DFT results

r²SCAN run on AcO3Rh (space group Pm-3m) finished: crystal density = 9.70 g/cm^3, E_hull (compound itself excluded from the hull) = 110 meV/atom, energy of cohesion = 5.74 eV/atom, DOS at the Fermi level = 0.30 per eV per atom
r2SCAN+DMFT at 600 K with a fixed double counting, paramagnetic run on Ni11Sb (space group P-3m1), double counting: fixed, bands: r2scan, kelvin: 600 finished: charge gap of the paramagnetic DMFT solution = 0.0 eV, maximum root-mean-square z component of the instantaneous local moment in DMFT = 1.02 Bohr magnetons
r²SCAN run on AsCs2K(100) (space group F-43m) (remark: may be polar) finished: surface energy per unit area = 0.41 J m⁻²
r2SCAN+U run on F6FeMn (space group P21/c) finished: rigidity modulus = 34 GPa, tensile modulus = 70 GPa
HSE06 run on Sr5GeP2 (space group Pnma) finished: magnetic moment per atom = 0.00 Bohr magnetons per atom
r2SCAN+rVV10 run on IrO7V2 (space group C2/c) finished: average volume per atom = 10.2 Å³ per atom
HSE06 run on CsAuBr3 (space group I4/mcm) finished: theoretical E_gap = 0.00 eV [experimental value: CsAuBr3 (distorted perovskite, I4/mmm): optical gap = 1.6 eV (optical reflectivity)]
r²SCAN run on CS5SrZr3 (space group P2/m) finished: crystal density = 4.26 g/cm^3, E_hull (compound itself excluded from the hull) = 139 meV/atom, energy of cohesion = 5.81 eV/atom, DOS at the Fermi level = 0.35 per eV per atom
r²SCAN run on CoGe2Y (space group Cmcm) finished: average volume per atom = 17.5 Å³ per atom
r²SCAN run on KAu3GeS4 (space group Pbca) finished: average volume per atom = 25.8 Å³ per atom
r²SCAN run on FeGaGe2 (space group R-3m) finished: average volume per atom = 18.8 Å³ per atom
PBEsol+DMFT at 600 K with a fixed double counting run on FeRu (space group Pm-3m), double counting: fixed, bands: pbesol, kelvin: 600 finished: minimum of the magnetic-ion character at the VBM and at the CBM (DMFT, 0 if gapless or if the gap is set by a wide band) = 0.00 %, mean persistent Fe moment (DMFT) = 2.41 Bohr magnetons
r²SCAN run on C2Co3Cr6NiSi2(0001) (space group R-3m) finished: surface energy per unit area = 2.43 J m⁻²
r²SCAN run on CuGe2O5 (space group Pnnm) finished: magnetic moment per atom = 0.00 Bohr magnetons per atom
HSEsol run on chalcopyrite MgSb2Si finished: average volume per atom = 29.4 Å³ per atom
r²SCAN run on CoN4VY2 (space group P21/c) finished: formation energy per atom = -1.30 eV/atom
r²SCAN run on Sr2Ga2Te5 (space group Pna21) finished: formation energy per atom = -1.11 eV/atom
r²SCAN run on NaWSi2 (space group Cmcm) finished: formation energy per atom = 0.08 eV/atom
r2SCAN+rVV10 run on GaNO6Zn2 (space group P21/c) finished: theoretical E_gap = 3.13 eV
PBEsol+DMFT at 600 K with a fixed double counting, paramagnetic run on Ni2Pd3 (space group R-3m), double counting: fixed, bands: pbesol, kelvin: 600 finished: charge gap of the paramagnetic DMFT solution = 0.0 eV, m*/m_band (DMFT) = 2.11, γ per formula unit (DMFT) = 66.1 mJ/(mol K²), largest long-lived local moment of the paramagnet along a single axis from dynamical mean-field theory = 0.62 Bohr magnetons, maximum root-mean-square z component of the instantaneous local moment in DMFT = 1.08 Bohr magnetons
r²SCAN run on InLaN5Sc3 (space group C2/m) finished: average volume per atom = 12.9 Å³ per atom
r²SCAN run on CoIrTi4 (space group P4/mmm) finished: crystal density = 8.17 g/cm^3, E_hull (compound itself excluded from the hull) = 85 meV/atom, energy of cohesion = 5.56 eV/atom, DOS at the Fermi level = 0.74 per eV per atom
derived from ABINIT (r2SCAN) and from the RPA on formation and cohesion (on r2SCAN's orbitals) run on HfIr6Ta (space group Fm-3m) finished: unsigned error in the DFT E_form relative to RPA = 0.03 eV/atom
PBEsol+DMFT at 600 K with a fixed double counting run on CrInMnSbTi4 (space group Pmm2), double counting: fixed, bands: pbesol, kelvin: 600 finished: minimum of the magnetic-ion character at the VBM and at the CBM (DMFT, 0 if gapless or if the gap is set by a wide band) = 0.00 %